First-principles data

| compound | system | theory | remark | reaction energy (each species adsorbed separately) [eV] |
|---|---|---|---|---|
| the reaction NH3* + O* → NH2* + OH* on Ni-terminated δ-Ni2Si(100) (axes b < a < c) | - | r2SCAN+rVV10//rev-vdW-DF2 | not checked against measurements | -0.01 |
| the reaction NH3* → NH2* + H* on Mo(110) precovered with 2.7 N(CH3)2 per nm² | 1.12 nm² cell | RPBE//rev-vdW-DF2 | not checked against measurements | -0.99 |